With RPBE, we obtain for S in place of Cu at a Σ5 symmetric tilt grain boundary in FCC Cu (boundary plane (210), tilt axis [001]) (0 K tensile test normal to the GB at fixed cross section, one S solute per 0.14 nm² of GB, bicrystal model with 30 sites, 3.6 Å smallest width and 12 Å GB spacing, elongation relative to the clean bicrystal, tension positive) a normal stress under 15% tensile strain of 5.2 GPa, a normal stress under 18% tensile strain of 7.7 GPa, a normal stress under 21% tensile strain of 9.6 GPa and a normal stress under 21.75% tensile strain of 9.9 GPa.

Calculations on the Σ = 3 (112)/[1-10] symmetric tilt boundary in CsCl-structured NiAl (tension along z (GB normal) at 0 K, εxx = εyy = 0, 44-site bicrystal, min. width 4.0 Å, inter-GB distance 13 Å, ENCUT = 450 eV, εzz referred to the pure bicrystal length, σzz > 0 for tension) with RPBE yield a normal stress under 15.75% tensile strain of 18.9 GPa.

Calculations on a perfect crystal of fluorite NiSi2 (tension normal to (111) at 0 K, lateral lattice fixed, no shear, smallest cell so no slip is possible, tensile stress positive) with DFT (PBEsol) yield a normal stress under 36% tensile strain of 31.0 GPa, a normal stress under 39% tensile strain of 31.0 GPa, a normal stress under 39.75% tensile strain of 31.0 GPa, a normal stress under 40.5% tensile strain of 30.9 GPa, a normal stress under 42% tensile strain of 30.8 GPa and a normal stress under 45% tensile strain of 30.3 GPa.

With RPBE, we obtain for a perfect crystal of fcc Ir (tension normal to (331) at 0 K, lateral lattice fixed, no shear, smallest cell so no slip is possible, tensile stress positive) a normal stress under 18% tensile strain of 41.8 GPa, a normal stress under 18.75% tensile strain of 41.7 GPa, a normal stress under 19.5% tensile strain of 41.5 GPa, a normal stress under 21% tensile strain of 41.1 GPa, a normal stress under 24% tensile strain of 40.2 GPa and a normal stress under 27% tensile strain of 39.3 GPa.

With r2SCAN meta-GGA, we obtain for perfect-lattice bcc Mo (tension normal to (431) at 0 K, lateral lattice fixed, no shear, smallest cell so no slip is possible, tensile stress positive) a normal stress under 18% tensile strain of 40.6 GPa, a normal stress under 21% tensile strain of 42.6 GPa, a normal stress under 24% tensile strain of 43.9 GPa, a normal stress under 27% tensile strain of 44.6 GPa, a normal stress under 30% tensile strain of 44.9 GPa and a normal stress under 30.75% tensile strain of 44.9 GPa.

With r2SCAN meta-GGA, we obtain for the (112)[1-10] symmetric tilt grain boundary in C11b WSi2 (tension along z (GB normal) at 0 K, εxx = εyy = 0, 42-site bicrystal, min. width 4.5 Å, inter-GB distance 14 Å, ENCUT = 450 eV, εzz referred to the pure bicrystal length, σzz > 0 for tension) (remark: not fully relaxed) a normal stress under 12% tensile strain of 15.5 GPa.

Calculations on the Σ = 3 (111)/[1-10] symmetric tilt boundary in CsCl-structured RuAl (tension along z (GB normal) at 0 K, εxx = εyy = 0, 28-site bicrystal, min. width 4.2 Å, inter-GB distance 12 Å, ENCUT = 450 eV, εzz referred to the pure bicrystal length, σzz > 0 for tension) with DFT (PBEsol) yield a normal stress under 0% tensile strain of 0.7 GPa, a normal stress under 3% tensile strain of 9.9 GPa, a normal stress under 6% tensile strain of 16.9 GPa, a normal stress under 9% tensile strain of 22.2 GPa, a normal stress under 12% tensile strain of 26.1 GPa and a normal stress under 15% tensile strain of 28.7 GPa.